First-principles data

Q: What does DFT-HSE06 give for WPd4 (space group I4/m)?
A: The calculated E_gap is 0.00 eV.

Task: estimate the DFT-PBEsol result for the (10-10) face of BiCa (space group P6₃/mmc, #194) (8.4 Å thick).
Answer: surface energy per unit area 0.54 J m⁻²

Task: estimate the DFT-PBEsol result for Zn₄CdSe₄Te (space group Cm, #8).
Answer: calculated gap between the highest occupied and lowest unoccupied levels 0.000 eV

Task: estimate the PBEsol+DMFT result for CrSbSe₃ (space group Pnma, #62).
Answer: largest screened d-shell local moment in the paramagnetic phase 3.242 μB and max. instantaneous d moment 3.444 μB

Task: estimate the r2SCAN+D3(BJ)-ATM result for rock salt ZrN.
Answer: electronic DOS in a window of about ±0.4 eV centered on the Fermi energy 0.305 states/eV per atom

Task: estimate the mBEEF result for the (0001) face of Zr₄Mg₃ (space group P6₃/m, #176) (9.9 Å thick).
Answer: E_vac − EF 4.02 eV

Task: estimate the HSE12s result for GaFeGe (space group Fddd, #70).
Answer: calculated E_gap 0.00 eV

Task: estimate the M05-2X result for a tantalum-for-tungsten substitution (TaW) (site 1 of 2) in WMn₃O₆ (space group R-3, #148) (1/4 substitution) (remark: not the ground state).
Answer: calculated gap between the highest occupied and lowest unoccupied levels 0.000 eV, net spin magnetisation per cell 59 μB and maximum atom-resolved spin moment 4.539 μB

Task: estimate the DFT-r2SCAN result for neutral carbon at an interstitial site (Cᵢ) in Sn₂Zr₃Sc (space group P-4m2, #115) (periodic cell with 24 atoms).
Answer: largest displacement magnitude among host-lattice atoms 0.063 Å

Q: What does DFT-HSE06 give for Br substituting for O (site 1 of 4) in Sr3Sn2O7 (space group Cmcm) (1 in 28)?
A: The calculated maximum bandgap in the neighbourhood of the Fermi energy is 3.239 eV and the calculated gap between the highest occupied and lowest unoccupied levels is 0.000 eV.

Task: estimate the DFT-HSE06 result for the (100) face of Ni₄YSb₂ (space group P4₂/mnm, #136) (7.4 Å thick).
Answer: electronic DOS in a window of about ±0.2 eV centered on the Fermi energy 0.824 states/eV per atom

Task: estimate the HISS result for a magnesium-for-chromium substitution (MgCr) (4-fold site) in Cr₂₃C₆ (space group Fm-3m, #225) (1/23 substitution).
Answer: electronic DOS in a window of about ±0.4 eV centered on the Fermi energy 0.542 states/eV per atom

Task: estimate the DFT-HSE06 result for Pd₃Pt₃Ge₂Si (space group P3, #143).
Answer: electronic DOS in a window of about ±0.4 eV centered on the Fermi energy 0.150 states/eV per atom

Q: What does DFT-HSE06 give for the (11-20) face of ZnHgMg₂S₄ (space group P3m1, #156) (6.0 Å thick)?
A: The ⟨dNN⟩ is 2.369 Å, the slab thickness between the outermost nuclei is 4.558 Å and the smallest interatomic separation is 2.255 Å.

Q: What does DFT-HSE06 give for Ga substituting for Hg (site 1 of 2) in Hg2Zn4S5Se (space group P3m1) (1 in 6) (remark: doubtful)?
A: The ΔE_sub is -0.08 eV.

Task: estimate the DFT-HSE06 result for MgHN (space group Ama2, #40).
Answer: lattice parameter along the a axis 5.530 Å, b 4.566 Å, lattice constant c 4.529 Å, ρ_calc 2.284 g/cc, ⟨dNN⟩ 1.394 Å and smallest interatomic separation 1.031 Å

Q: What does DFT-PBEsol give for MoFe4 (space group I4/m)?
A: The average volume per atom is 11.8 Å^3/atom.

Q: What does DFT-PBEsol give for Sn₂ZnNi₄Y (space group R-3m, #166)?
A: The stiffness matrix element C33 is 132.1 GPa, the stiffness matrix element C44 is 44.23 GPa, the VRH Poisson's ratio is 0.346, the polycrystalline longitudinal elastic wave velocity vl is 4.571 km/s, the aggregate shear-wave velocity VS is 2.220 km/s and the ΘD (elastic) is 297.9 K.

Q: What does DFT-HSE06 give for D03 CoFe₃?
A: The electronic DOS in a window of about ±0.4 eV centered on the Fermi energy is 0.413 states/eV per atom, the spin polarization around the Fermi energy is -60.47 % and the maximum atom-resolved spin moment is 2.989 μB.

Task: estimate the AM05 result for Zn₂Hg₂CdTe₅ (space group C2, #5).
Answer: hole conductivity effective mass (directional harmonic mean) 0.097 m₀

Q: What does OFR2 give for Sr2ScPd7P3 (space group I-4m2)?
A: The electronic DOS in a window of about ±0.4 eV centered on the Fermi energy is 0.411 states/eV per atom.

Task: estimate the DFT-PBEsol result for Cr substituting for P in CuPN2 (space group I-42d) (1 in 8).
Answer: net spin magnetisation per cell 1 μB and maximum atom-resolved spin moment 0.999 μB

Task: estimate the DFT-r2SCAN result for the (001) face of Cu₂AgAu₂Pd₂ (space group C2/m, #12) (11.8 Å thick).
Answer: ⟨dNN⟩ 2.616 Å, slab thickness between the outermost nuclei 10.63 Å and smallest interatomic separation 2.551 Å

Q: What does DD-r2SCANH give for BiTeO3I (space group P21/c)?
A: The calculated maximum bandgap in the neighbourhood of the Fermi energy is 4.006 eV and the calculated gap between the highest occupied and lowest unoccupied levels is 4.006 eV.

Q: What does DFT-PBEsol give for the (110) face of WHfO₄ (space group I4₁md, #109) (4.8 Å thick)?
A: The calculated E_gap is 0.00 eV.

Task: estimate the TASK result for a sheet of W2SeTe3 (space group Pmc21) (2 layers) (remark: doubtful).
Answer: electron affinity χ 3.14 eV

Q: What does DFT-PBEsol give for a copper-for-magnesium substitution (CuMg) in Mg₃Sr₄ (space group Cmmm, #65) (1/12 substitution)?
A: The ΔE_sub is 0.86 eV.

Q: What does DFT-r2SCAN give for neutral helium at an interstitial site (Heᵢ) in CuRh₂Si (space group P4/mmm, #123) (periodic cell with 32 atoms)?
A: The electronic DOS in a window of about ±0.4 eV centered on the Fermi energy is 0.371 states/eV per atom.

Task: estimate the DFT-r2SCAN result for Th3NpO4Se4 (space group I4mm).
Answer: maximum atom-resolved spin moment 3.195 μB

Task: estimate the r2SCAN+D3(BJ)+SOC result for neutral ruthenium on the gallium site (RuGa) in Ga₂Ru₂YB (space group P4/mmm, #123) (24-atom host supercell, chemical potentials taken from the elemental phases).
Answer: formation enthalpy 2.39 eV

Q: What does DFT-HSE06 give for a neutral palladium vacancy (VPd) (next to 8 Pd and 4 Y) in Pd₆YCa (space group P4/mmm, #123) (32-atom host supercell, chemical potentials taken from the elemental phases) (remark: doubtful: it includes the strain energy of another functional's geometry)?
A: The formation enthalpy is 1.54 eV.

Q: What does DFT-HSE06 give for Al₄GeSiO₁₀ (space group Amm2, #38)?
A: The calculated maximum bandgap in the neighbourhood of the Fermi energy is 6.503 eV and the calculated gap between the highest occupied and lowest unoccupied levels is 6.503 eV.